alpha-Al2O3, Ge_Al–Ca_Al, net charge +2, spin quantum number 1, approx. C1 local symmetry; HSE06; net spin magnetization summed over all Al sites -0.03 electrons; net spin magnetization summed over all Ca sites 0.03 electrons; net spin magnetization summed over all Ge sites 0.00 electrons; net spin magnetization summed over all O sites 2.00 electrons
wurtzite AlN, Ti_Al–Sc_Al, charge q = -1, electron spin 1, symmetry ≈ Cs; PBEsol on HSE06 geometries; net spin magnetization summed over all Al sites 0.21 electrons; net spin magnetization summed over all N sites 0.29 electrons; net spin magnetization summed over all Sc sites 0.25 electrons; net spin magnetization summed over all Ti sites 1.24 electrons